Th₃C [Immm]; r2SCAN; formation energy -0.17 eV atom⁻¹
NiSbSe [P213]; r2SCAN; total magnetic moment per atom 0.00 Bohr magnetons per atom
Th₂Na₃CsF₁₂ [R3], metal: Na; r2SCAN; cathodic limit vs. Na 0.22 V; Na capacity of the first reduction step 120 mAh/g; upper limit of the electrochemical stability window vs. Na 6.02 V; first-step Na extraction capacity 27 mAh/g
Li3Cr3V2S8 [P-3m1]; r²SCAN+rVV10; formation energy -1.30 eV atom⁻¹